crystal  symmetry  system  functional  cell volume per atom [Å^3/atom]
monoclinic Pb$_{4}$SSe$_{2}$Te  C2/m  (001) biaxial strain, ε = -1.5%  r2SCAN  29
trigonal Ru$_{3}$Ir  P3m1  (0001) biaxial strain, ε = -3.6%  r2SCAN  13